crystal	symmetry	system	functional	result	observed
TiMn2Rh	F-43m	-	DFT (r2SCAN)	density 7.42 g/cm³; energy above competing phases 62 meV/atom; cohesive energy 4.54 eV/atom; states at Fermi level 0.40 per eV per atom	-
Th4ScCoPd14	C2/m	double counting: fixed, bands: pbesol, kelvin: 600	PBEsol+DMFT at 600 K with a fixed double counting, paramagnetic	paramagnet's gap by DMFT 0.0 eV; mass enhancement by DMFT 1.79; electronic heat capacity coefficient γ by DMFT, per formula unit 28.7 mJ/(mol K²); paramagnet's largest lasting local moment along one axis by DMFT 0.66 μB; largest instantaneous local moment along one axis by DMFT 1.46 μB	-
YCu3CrTc3O12	R-3	-	r2SCAN+U	bulk modulus 229 GPa	-
LiSc4AlSe8	F-43m	-	DFT (r2SCAN)	density 4.20 g/cm³; energy above competing phases 25 meV/atom; cohesive energy 4.71 eV/atom	-
PbMg2O4	Fd-3m	light: lamp, lifetime: 1, gap: G0W0, bands: semilocal	G0W0 from r2SCAN, with r2SCAN's spin-orbit correction	computed band gap in the cell 2.66 eV	-
TiSe2 (titanium diselenide)	R-3c	-	rev-vdW-DF2	density 5.02 g/cm³; energy above competing phases 21 meV/atom; states at Fermi level 0.35 per eV per atom	TiSe2 (hexagonal, P-3m1): density = 5.26 g/cm³
MoMnC	P21/c	(11-1) surface plane	DFT (PBEsol)	surface energy 2.57 J/m2	-
Y2TaS5	P-1	-	r2SCAN+rVV10	largest atomic moment 0.28 μB; magnetisation 0.00 T; lead of parallel spins over the best other order -28 meV per magnetic atom	-
Cu2GaBS4	I-42m	-	r2SCAN+rVV10	volume 16.1 Å³/atom	-
Cu8Bi	C2/m	-	DFT (r2SCAN)	computed band gap 0.00 eV	-
SmBiMn2Si2O10	C2	-	DFT (r2SCAN)	energy of formation -2.62 eV/atom	-
MgFe4Al2Si	P4/mmm	-	DFT (r2SCAN)	net moment 0.00 μB/atom	-